r2SCAN run on D024 ZrPt3 (space group P63/mmc) finished: D(EF) with spin-orbit interaction = 0.11 per eV per atom, cohesive energy with SOC = 6.34 eV per atom